First-principles data

PBEsol gives the band of the O-H stretch of OH bonded to Si (one mode per cell) at the reacting site before the step O-Ru(C5H5)(CO)2* + H2O → O-Ru(OH)(CO)2* + CpH (earlier: RuCpEt(CO)2 binds at O-H and loses Et as C2H6) on hydroxylated α-cristobalite SiO2(101) (single silanols, 4.9 OH/nm²) (A_cell = 1.6 nm²) (remark: such values missed their lab check in r2SCAN+rVV10) a band position (harmonic approximation) of 3626 cm⁻¹.